Computed values

crystal, case, functional, calculated E_gap [eV], experiment
zinc blende BeO(110), 13.4 Å film, HSE06, 7.42, bulk BeO (P63mc): band gap 10.6 eV